DFT results

crystal & space group & theory & vacuum work function [eV] \\
\hline
AlMnY(031) surface & Imma, #74 & DFT-r2SCAN & 3.49 \\